DFT results

Within SCAN, neutral V(O) (site 1 of 2) in YGe2TaO8 (space group No. 119) (vs. pure elements, 36 atoms/cell) (remark: doubtful: it includes the strain energy of another functional's geometry) is found to have an energy of formation of 3.75 eV.
ZnInGeAs3(010) surface (space group No. 8) (thickness t = 4.1 Å) was studied in r2SCAN+D3(BJ)-ATM, where its surface formation energy equals 0.59 J/m^2.
Nb substituting for Fe (8-fold site) in Fe5Si3 (space group P63/mcm) (1 in 20) was studied in r2SCAN+rVV10, where its electronic density of states near the Fermi level (within about 0.4 eV) equals 0.663 states/eV per atom, its spin polarization near the Fermi level equals -53.48 %, its total spin moment per cell equals 37.08 μ_B and its largest atomic spin magnetic moment equals 2.431 μ_B.
Within BLYP, HfRuNiSi2 (space group I-4m2) is found to have an electronic density of states near the Fermi level (within about 0.4 eV) of 0.473 states/eV per atom.
Within PET-MAD-S 1.6 (machine-learned potential), Pt substituting for Au (next to 4 In and 4 Sb) in Au3In3BiSb2 (space group P3m1) (1 in 12) is found to have a substitutional energy of -1.03 eV.
Al substituting for Tl in Na2TlFeO4 (space group P2/m) (1 in 4) was studied in PBEsol+DMFT, where its maximum long-time d-shell magnetic moment in the paramagnetic phase equals 4.743 μ_B and its maximum instantaneous local moment of a d shell equals 4.767 μ_B.
Within r2SCAN, LaCrSe3(010) surface (space group No. 62) (thickness t = 5.9 Å) is found to have a CBM depth below vacuum of 4.92 eV.
Within PBEsol, Sn substituting for As in La6As2P3Se (space group P-1) (1 in 6) (remark: doubtful: the average over energy may be far from the value at the Fermi level itself, and can even change the other way) is found to have an electronic density of states near the Fermi level (within about 0.4 eV) of 0.257 states/eV per atom.
Within PBEsol, TiIrCoGe (space group No. 119) is found to have a mean atomic volume of 13.1 Å3/atom.
Eu4NiPtCu2Al8 (space group No. 8) was studied in r2SCAN, where its computed band gap equals 0.00 eV.
Within WC, Pt3Cu2In (space group C2/m) is found to have an electronic density of states near the Fermi level (within about 0.4 eV) of 0.403 states/eV per atom.
Within HSE06, a thin (10-10)-oriented layer of LaRhGa (around 12 Å in thickness, indices relative to the ordered structure's axes, outermost La exchanged for Zr) is found to have an electronic density of states near the Fermi level (within about 0.2 eV) of 0.485 states/eV per atom.
Within HSE06, the (110) surface of Ti4Ta4W3 (space group C2/m) (8.9 Å film) (remark: doubtful: it includes the strain energy of another functional's geometry) is found to have a surface formation energy of 2.80 J/m^2.
Ca6CuPd2Au3 (space group No. 65) was studied in r2SCAN, where its electronic density of states near the Fermi level (within about 0.4 eV) equals 0.494 states/eV per atom and its energy of mixing ΔE_mix (reference states: Ca2PdAu and Ca2CuAu, both in space group P4/mmm) equals -3.554 meV atom⁻¹.
Within SCAN, neutral V(W) (site 1 of 2) in Ti2W3N5 (space group No. 187) (40-atom supercell) is found to have an electronic density of states near the Fermi level (within about 0.4 eV) of 0.350 states/eV per atom.
A sheet of ScTeSe4 (space group C2/m) (3 layers) was studied in r2SCAN+D3(BJ) (remark: doubtful: the cells may differ in a second way, such as a distortion that only some of them made, so their differences needn't come from the stated change), where its mean nearest-neighbour distance equals 2.663 Å, its out-of-plane distance between the outermost atoms equals 14.56 Å and its mean spacing of neighbouring layers equals 5.670 Å.
Within r2SCAN, Mg2HfZrN4 (space group No. 10) is found to have a lattice parameter a of 5.445 Å, a lattice constant b of 3.197 Å and a lattice parameter c of 5.538 Å.
Bi(Sb) in Y2Sc2CSb2 (space group No. 139) (1 of 10 replaced) was studied in LDA (remark: doubtful: it includes the strain energy of another functional's geometry), where its substitutional energy equals 0.51 eV.
Within r2SCAN, ZrNiBi(110) surface (space group No. 216) (thickness t = 6.6 Å) is found to have a mean nearest-neighbour distance of 2.647 Å, a slab thickness between the outermost nuclei of 4.825 Å and a shortest nearest-neighbor distance of 2.572 Å.
The (010) surface of AgMnO4 (space group P21/c) (12.5 Å film) was studied in HSE12s, where its computed lowest direct bandgap equals 1.653 eV.
The (110) surface of InAu2Sb (space group P4/mmm) (8.4 Å film) was studied in r2SCAN, where its surface formation energy equals 0.43 J/m^2.
Within r2SCAN+SOC, RuRh5Al6 (space group No. 71) is found to have an electronic density of states near the Fermi level (within about 0.4 eV) of 0.163 states/eV per atom.
Within PBEsol+D3(BJ), Hg2STe(110) surface (space group No. 122) (thickness t = 4.4 Å) (remark: doubtful: it includes the strain energy of another functional's geometry) is found to have a surface formation energy of 0.41 J/m^2.
Within r2SCAN, neutral V(Sn) (site 2 of 5) in Sn5Ge4Si (space group No. 8) (vs. pure elements, 30 atoms/cell) is found to have an energy of formation of 1.84 eV.